DFT-PBEsol run on Pb₂Zr₃O₈ in #12 finished: orientationally averaged effective hole mass (harmonic average) = 0.784 m0, Hill-averaged shear modulus G_H = 36.26 GPa, E_VRH = 95.22 GPa, ω_max(Γ) of the simulation cell = 623.9 cm-1, Voigt-Reuss-Hill Poisson ratio ν_VRH = 0.313, isotropic aggregate V_P = 4.468 km/s
DFT-r2SCAN run on ordered AgZnAl₀.₅Ga₀.₅Te₃ in #1 (remark: doubtful) finished: orientationally averaged effective hole mass (harmonic average) = 0.634 m0
DFT-PBEsol run on ordered Al₁.₅Ga₀.₅GeO₅ in #8 (remark: doubtful) finished: orientationally averaged effective hole mass (harmonic average) = 3.340 m0
TASK run on Ba2SiTe4 in Ama2 (remark: doubtful) finished: orientationally averaged effective hole mass (harmonic average) = 1.313 m0
DFT-r2SCAN run on KAsSeO₆ in #149 (remark: doubtful) finished: orientationally averaged effective hole mass (harmonic average) = 5.079 m0
r2SCAN+rVV10 run on ZrPtSSe₃ in #8 finished: orientationally averaged effective hole mass (harmonic average) = 0.479 m0
DFT-r2SCAN run on ordered InCl₀.₆I₀.₄ in #12 finished: orientationally averaged effective hole mass (harmonic average) = 0.372 m0
rev-vdW-DF2 run on WMoTe4 in Cmm2, sheet, 2 layers finished: orientationally averaged effective hole mass (harmonic average) = 0.515 m0
SCAN run on ordered Ba₂SiTe₂.₅S₁.₅ in #1 finished: orientationally averaged effective hole mass (harmonic average) = 1.179 m0
r2SCAN+D3(BJ) run on InGaS3 in Cmc21, sheet, 1 layer finished: orientationally averaged effective hole mass (harmonic average) = 0.816 m0
TASK run on Mg2Cd3SeTe4 in R3m finished: orientationally averaged effective hole mass (harmonic average) = 0.413 m0
DFT-HSE06 run on Ga2SiSe in I-42d finished: orientationally averaged effective hole mass (harmonic average) = 0.215 m0
MS0 run on ordered Cs₀.₅Li₀.₅CuBr₂ in #23 finished: orientationally averaged effective hole mass (harmonic average) = 1.991 m0
DFT-r2SCAN run on Ba₂H₂BrCl₃ in #6 (remark: doubtful) finished: orientationally averaged effective hole mass (harmonic average) = 1.587 m0
DFT-r2SCAN run on BaPbF6 in R-3 (remark: doubtful) finished: orientationally averaged effective hole mass (harmonic average) = 3.477 m0
PBEsol+D3 run on ordered K₀.₅Na₀.₅CaBr₃ in #146 finished: orientationally averaged effective hole mass (harmonic average) = 0.856 m0
GAM run on ordered CdGa₄P₄Se₀.₅S₀.₅ in #6 finished: orientationally averaged effective hole mass (harmonic average) = 0.282 m0
DFT-PBEsol run on BaGa₂Se₄ in #66 finished: orientationally averaged effective hole mass (harmonic average) = 0.617 m0, Hill-averaged shear modulus G_H = 16.04 GPa, E_VRH = 40.79 GPa, Voigt-Reuss-Hill Poisson ratio ν_VRH = 0.272, isotropic aggregate V_P = 3.210 km/s, transverse elastic wave velocity in the polycrystal = 1.797 km/s
PBEsol+D3(BJ) run on ordered Hg₀.₂₅Zn₀.₇₅Te in #8 finished: orientationally averaged effective hole mass (harmonic average) = 0.134 m0
DFT-r2SCAN run on ordered CuIn₀.₅Al₀.₅SSe in #5 finished: orientationally averaged effective hole mass (harmonic average) = 0.457 m0
r2SCAN+D4 run on Rb₂CaZn₂S₄ in #12 (remark: doubtful) finished: orientationally averaged effective hole mass (harmonic average) = 1.013 m0
AM05 run on cesium hexafluoroiodate(V) in #148 (remark: doubtful) finished: orientationally averaged effective hole mass (harmonic average) = 4.375 m0
DFT-r2SCAN run on Cu₄La₃SbO₄S₂Se₂ in #107 finished: orientationally averaged effective hole mass (harmonic average) = 1.207 m0, enthalpy of mixing ΔH_mix from the P4mm end members Cu₂Sb₂O₂SSe and Cu₂La₂O₂SSe = -29.89 meV/atom
LAK run on BaSrZnSeO₆ in #216 (remark: doubtful) finished: orientationally averaged effective hole mass (harmonic average) = 1.255 m0
OFR2 run on RbZnAuTe2 in Cmme finished: orientationally averaged effective hole mass (harmonic average) = 0.603 m0
DFT-PBEsol run on K₂PdF₃Br in #38 (remark: doubtful) finished: orientationally averaged effective hole mass (harmonic average) = 1.667 m0
vdW-DF3-opt1 run on ordered PbS₀.₂Te₀.₈ in #166 finished: orientationally averaged effective hole mass (harmonic average) = 0.126 m0
r2SCAN+D3(BJ) run on ordered ZrS₁.₅Se₀.₅ in #12 finished: orientationally averaged effective hole mass (harmonic average) = 0.360 m0
r2SCAN+D3(BJ) run on Ba₅Pb₃O₈ in #107 (remark: doubtful) finished: orientationally averaged effective hole mass (harmonic average) = 1.156 m0
SOGGA run on PbSn3Se4 in Pm finished: orientationally averaged effective hole mass (harmonic average) = 0.107 m0
r2SCAN+rVV10 run on TlInCdGeSe₄ in #23 finished: orientationally averaged effective hole mass (harmonic average) = 0.510 m0
rev-vdW-DF2 run on ZrHf2S6 in P-31m finished: orientationally averaged effective hole mass (harmonic average) = 0.705 m0, Hill-averaged shear modulus G_H = 26.94 GPa, E_VRH = 65.44 GPa, stiffness matrix element C11 = 141.0 GPa, stiffness matrix element C12 = 26.90 GPa, stiffness matrix element C13 = 8.52 GPa